Simulation summary

monoclinic BaKAuF₆ in C2, No. 5 by GGA-PBEsol (remark: doubtful: it relaxed to a cell whose proportions differ from the given one's by over 8%) => harmonic average of the effective mass of holes over crystal directions 4.457 mₑ
tetragonal SrLa₂ in I4/mmm, No. 139 by PET-OMat-S (machine-learned potential) (remark: without LO-TO splitting) => highest Γ-point phonon frequency 99 cm^-1